{"compound": "*CH2C(CH)CH2 → *CH2C(C)CH2 + *H on t-MoSi2(112) (tetragonal phase, Si-terminated)", "method": "harmonic transition-state theory on RPBE//rev-vdW-DF2", "log10 of the forward rate constant in s⁻¹ at 200 °C": 3.2, "log10 of the forward rate constant in s⁻¹ at 300 °C": 5.1, "log10 of the forward rate constant in s⁻¹ at 400 °C": 6.4, "log10 of the reverse rate coefficient in s⁻¹ per surface site at 300 °C, for unit coverages of the reacting species": 1.5}
{"compound": "reaction Ru(CH3C(CH)CHC(CH2)CH3)(dmpd)* → Ru(dmpd)* + CH3C(CH)CHC(CH2)CH3* on Ru(10-15)", "system": "dmpd: 2,4-dimethylpentadienyl", "method": "harmonic transition-state theory on r2SCAN+rVV10//rev-vdW-DF2", "remark": "the same calculation in rev-vdW-DF2 missed its lab check on barriers; the barrier may be far too high, as the path may not begin at the reactant's lowest pose", "log10 of the forward rate constant in s⁻¹ at 200 °C": 0.6, "log10 of the forward rate constant in s⁻¹ at 300 °C": 2.9, "log10 of the forward rate constant in s⁻¹ at 400 °C": 4.5, "log10 of the reverse rate coefficient in s⁻¹ per surface site at 300 °C, for unit coverages of the reacting species": -2.1}
{"compound": "reaction HCl* → Cl* + H* on Ni/Si-terminated NiSi(111) precovered with 2.6 Si per nm²", "system": "surface cell area 1.16 nm²", "method": "harmonic transition-state theory on optB88-vdW//rev-vdW-DF2", "remark": "the same calculation in rev-vdW-DF2 missed its lab check on clean surfaces' barriers", "log10 of the forward rate constant in s⁻¹ at 200 °C": 10.7, "log10 of the forward rate constant in s⁻¹ at 300 °C": 10.8, "log10 of the forward rate constant in s⁻¹ at 400 °C": 10.9, "log10 of the reverse rate coefficient in s⁻¹ per surface site at 300 °C, for unit coverages of the reacting species": 0.5, "log10 of the fraction of gas-phase collisions with the surface that lead to reaction at 300 °C": -0.8}
{"compound": "reaction Si(CH3)3(N(C(CH3)(NCH3))(CH3))* → Me-amd* + Si(CH3)3* on Ir(111)", "system": "Me-amd: N,N'-dimethylacetamidinate", "method": "harmonic transition-state theory on r2SCAN+rVV10//rev-vdW-DF2", "remark": "the same calculation in rev-vdW-DF2 missed its lab check on barriers", "log10 of the forward rate constant in s⁻¹ at 200 °C": 3.7, "log10 of the forward rate constant in s⁻¹ at 300 °C": 5.4, "log10 of the forward rate constant in s⁻¹ at 400 °C": 6.6, "log10 of the reverse rate coefficient in s⁻¹ per surface site at 300 °C, for unit coverages of the reacting species": -6.5, "log10 of the fraction of gas-phase collisions with the surface that lead to reaction at 300 °C": 0.0}
{"compound": "the reaction Mo(CH2CHCH2)Cp(CO)2* → Mo(cyclo[CCHCHCHCH])(CH2CHCH2)(CO)2* + H* on Mo(111)", "method": "harmonic transition-state theory on r2SCAN+rVV10//rev-vdW-DF2", "remark": "the same calculation in rev-vdW-DF2 missed its lab check on barriers", "log10 of the forward rate constant in s⁻¹ at 200 °C": 7.7, "log10 of the forward rate constant in s⁻¹ at 300 °C": 9.0, "log10 of the forward rate constant in s⁻¹ at 400 °C": 9.8, "log10 of the reverse rate coefficient in s⁻¹ per surface site at 300 °C, for unit coverages of the reacting species": -2.3, "log10 of the fraction of gas-phase collisions with the surface that lead to reaction at 300 °C": 0.0}
{"compound": "ring opening of cyclic C6* to a C6* chain on the Si-terminated Mo3Si(110) surface", "system": "chain-C6: a chain of bare carbon atoms, ring-C6: a ring of bare carbon atoms", "method": "harmonic transition-state theory on r2SCAN+rVV10//rev-vdW-DF2", "remark": "the same calculation in rev-vdW-DF2 missed its lab check on barriers", "log10 of the forward rate constant in s⁻¹ at 200 °C": 6.2, "log10 of the forward rate constant in s⁻¹ at 300 °C": 7.5, "log10 of the forward rate constant in s⁻¹ at 400 °C": 8.4, "log10 of the reverse rate constant in s⁻¹ at 300 °C": -1.9}
{"compound": "the reaction SiClOCH(CH3)2* → CH3CH(CH3)O* + SiCl* on Si-terminated C49-TiSi2(021) (axes a < c < b)", "method": "harmonic transition-state theory on r2SCAN+rVV10//rev-vdW-DF2", "remark": "the same calculation in rev-vdW-DF2 missed its lab check on barriers", "log10 of the forward rate constant in s⁻¹ at 200 °C": 7.7, "log10 of the forward rate constant in s⁻¹ at 300 °C": 8.5, "log10 of the forward rate constant in s⁻¹ at 400 °C": 9.1, "log10 of the reverse rate coefficient in s⁻¹ per surface site at 300 °C, for unit coverages of the reacting species": 2.5}
{"compound": "the reaction CH3CHCHC* → CH2CHCHC* + H* on Si-terminated ZrSi2(021) (axes c < a < b)", "method": "harmonic transition-state theory on optB88-vdW//rev-vdW-DF2", "remark": "the same calculation in rev-vdW-DF2 missed its lab check on barriers", "log10 of the forward rate constant in s⁻¹ at 200 °C": 0.0, "log10 of the forward rate constant in s⁻¹ at 300 °C": 2.4, "log10 of the forward rate constant in s⁻¹ at 400 °C": 4.0, "log10 of the reverse rate coefficient in s⁻¹ per surface site at 300 °C, for unit coverages of the reacting species": 0.2}
{"compound": "the reaction SiF3* → SiF2* + F* on Si-terminated PtSi(011) (axes b < a < c)", "method": "harmonic transition-state theory on RPBE//rev-vdW-DF2", "log10 of the forward rate constant in s⁻¹ at 200 °C": 3.0, "log10 of the forward rate constant in s⁻¹ at 300 °C": 4.7, "log10 of the forward rate constant in s⁻¹ at 400 °C": 5.8, "log10 of the reverse rate coefficient in s⁻¹ per surface site at 300 °C, for unit coverages of the reacting species": 4.8}
{"compound": "SiH2Cl_ads → SiHCl_ads + H_ads on silicon-terminated NiSi2(111)", "method": "harmonic transition-state theory on rev-vdW-DF2", "remark": "this method missed its lab check on barriers", "log10 of the forward rate constant in s⁻¹ at 200 °C": 5.0, "log10 of the forward rate constant in s⁻¹ at 300 °C": 6.2, "log10 of the forward rate constant in s⁻¹ at 400 °C": 7.1, "log10 of the reverse rate coefficient in s⁻¹ per surface site at 300 °C, for unit coverages of the reacting species": 6.9}
{"compound": "AlH(CH3)Cl_ads → AlH(CH3)_ads + Cl_ads on aluminum-terminated Al3Ta(110)", "method": "harmonic transition-state theory on optB88-vdW//rev-vdW-DF2", "remark": "the same calculation in rev-vdW-DF2 missed its lab check on barriers", "log10 of the forward rate constant in s⁻¹ at 200 °C": 8.5, "log10 of the forward rate constant in s⁻¹ at 300 °C": 9.3, "log10 of the forward rate constant in s⁻¹ at 400 °C": 9.8, "log10 of the reverse rate coefficient in s⁻¹ per surface site at 300 °C, for unit coverages of the reacting species": 12.9, "log10 of the fraction of gas-phase collisions with the surface that lead to reaction at 300 °C": 0.0}
{"compound": "conversion of adsorbed Rh(CH2CHCH2)(CO)2 and adsorbed oxygen into adsorbed Rh(CH2CHCH)(CO)2 and adsorbed OH on Rh(111)", "method": "harmonic transition-state theory on RPBE//rev-vdW-DF2", "200 °C forward rate constant per site at unit coverages, log10(k/s⁻¹)": -4.4, "300 °C forward rate constant per site at unit coverages, log10(k/s⁻¹)": -1.5, "400 °C forward rate constant per site at unit coverages, log10(k/s⁻¹)": 0.6, "log10 of the reverse rate coefficient in s⁻¹ per surface site at 300 °C, for unit coverages of the reacting species": 3.2}
{"compound": "SiBr3CH3* dissociation to SiBr3* + CH3* on TaSi2(10-12)-Si", "method": "harmonic transition-state theory on rev-vdW-DF2", "remark": "this method missed its lab check on barriers; only an estimate, as no saddle converged; further bonds break past the saddle", "log10 of the forward rate constant in s⁻¹ at 200 °C": -1.2, "log10 of the forward rate constant in s⁻¹ at 300 °C": 1.4, "log10 of the forward rate constant in s⁻¹ at 400 °C": 3.1, "log10 of the reverse rate coefficient in s⁻¹ per surface site at 300 °C, for unit coverages of the reacting species": -4.4, "log10 of the fraction of gas-phase collisions with the surface that lead to reaction at 300 °C": -11.4}
{"compound": "H abstraction from adsorbed cyclo[CCH2CHCHCHCHCHCH] giving adsorbed cyclo[CCHCHCHCHCHCHCH] and adsorbed H on Al-terminated θ-CuAl2(001)", "method": "harmonic transition-state theory on rev-vdW-DF2", "remark": "this method missed its lab check on barriers", "log10 of the forward rate constant in s⁻¹ at 200 °C": 3.1, "log10 of the forward rate constant in s⁻¹ at 300 °C": 5.0, "log10 of the forward rate constant in s⁻¹ at 400 °C": 6.3, "log10 of the reverse rate coefficient in s⁻¹ per surface site at 300 °C, for unit coverages of the reacting species": 6.4}
{"compound": "elementary step CHCHCCHCHC* + * → CCHCHC* + C2H2* on Co(0001)", "method": "harmonic transition-state theory on optB88-vdW//rev-vdW-DF2", "remark": "the same calculation in rev-vdW-DF2 missed its lab check on barriers", "log10 of the forward rate constant in s⁻¹ at 200 °C": 4.7, "log10 of the forward rate constant in s⁻¹ at 300 °C": 6.2, "log10 of the forward rate constant in s⁻¹ at 400 °C": 7.2, "log10 of the reverse rate coefficient in s⁻¹ per surface site at 300 °C, for unit coverages of the reacting species": 3.6}
{"compound": "elementary step cyclo[CH2CH2CHCHCH]* → c-C5H6* + H* on NiAl(110) (Al/Ni termination)", "method": "harmonic transition-state theory on RPBE//rev-vdW-DF2", "log10 of the forward rate constant in s⁻¹ at 200 °C": 8.3, "log10 of the forward rate constant in s⁻¹ at 300 °C": 9.3, "log10 of the forward rate constant in s⁻¹ at 400 °C": 9.9, "log10 of the reverse rate coefficient in s⁻¹ per surface site at 300 °C, for unit coverages of the reacting species": 9.5}